layered α-AlLiO2 (11-20), 7.0 Å thick film by PBE0@PBE => calculated electronic band gap 5.67 eV